crystal, system, theory, remark, "Ru 3d5/2 core-level binding energy (CLBE, Fermi-level reference, aligned to one measured peak) [eV]", E_B(Ru 3d5/2) − E_B(substrate Ru 3d5/2) [eV]
"Ru(0001), with a full layer of H in fcc hollows", "surface Ru atom (bonded to 4 H and 9 Ru; 0.1 Å above the adsorbate-free surface's top heavy atom) beside intact adsorbed O3, coverage 0.99 per nm²", PBEsol ΔSCF on r2SCAN+rVV10 geometries, "at best metastable, as a reacted form is lower; a bond of the surface opens", 279.92, -0.07